Calculated properties

When triclinic C2H10Ga2Ge4N2O12 (No. 2) is calculated with r2SCAN+rVV10, the mean Bader charge on nitrogen atoms is -1.17 e, the mean Bader charge on hydrogen atoms is 0.34 e, the mean Bader charge on gallium atoms is 1.98 e, the mean Bader charge on germanium atoms is 2.50 e, the mean Bader charge on carbon atoms is 0.30 e and the mean Bader charge on oxygen atoms is -1.30 e.